Simulation summary

DFT-HSE06 predicts that a substitutional hafnium impurity at the titanium site in NbTi2Mg in P4/mmm, no. 123 (1 of 16 replaced) has a density of states within about 0.4 eV of the Fermi level of 0.948 states/eV per atom.
DFT-r2SCAN predicts that a neutral zinc vacancy defect (next to 8 Hf, 2 Mn and 4 Zn) in Zn5MnHf6 in Immm, no. 71 (supercell of 24 atoms) has a density of states within about 0.4 eV of the Fermi level of 0.592 states/eV per atom.
DFT (LDA) gives a neutral antimony vacancy defect in ordered GaAs0.5Sb0.5 in P21, no. 4 (supercell of 32 atoms) a density of states within about 0.4 eV of the Fermi level of 0.388 states/eV per atom.
DFT-PBEsol gives Pt2BaP in Fddd, no. 70 a density of states within about 0.4 eV of the Fermi level of 0.375 states/eV per atom.
DFT-r2SCAN predicts that Ir5Ge7 in I4mm, no. 107 has a density of states within about 0.4 eV of the Fermi level of 0.375 states/eV per atom.
MS0 predicts that a neutral aluminum vacancy defect (14-fold site) in Al3NiRh2 in P4/mmm, no. 123 (supercell of 24 atoms) has a density of states within about 0.4 eV of the Fermi level of 0.287 states/eV per atom.
optB88-vdW predicts that a substitutional yttrium impurity at the iridium site in iridium oxide in P42/mnm, no. 136 (1 of 8 replaced) has a density of states within about 0.4 eV of the Fermi level of 0.529 states/eV per atom.
rev-vdW-DF2 predicts that MoHfS2Te2 in Cm, no. 8 has a density of states within about 0.4 eV of the Fermi level of 0.439 states/eV per atom.
HSE12s predicts that ZnPd2CoSc4 in R-3m, no. 166 has a density of states within about 0.4 eV of the Fermi level of 0.461 states/eV per atom.
optPBE-vdW predicts that a neutral molybdenum vacancy defect (site 2 of 2) in RhIrMo2 in Pmm2, no. 25 (supercell of 32 atoms) has a density of states within about 0.4 eV of the Fermi level of 0.858 states/eV per atom.
DFT-HSE06 predicts that Ta substituting for Ba in Ba2Nb5O9 in P4/mmm (1 in 4) has a density of states within about 0.4 eV of the Fermi level of 0.118 states/eV per atom.
DFT-r2SCAN predicts that a substitutional oxygen impurity at the nitrogen site (site 7 of 7) in Ti3Hf4N7 in R3m, no. 160 (O doping level: 14.3%) has a density of states within about 0.4 eV of the Fermi level of 0.377 states/eV per atom.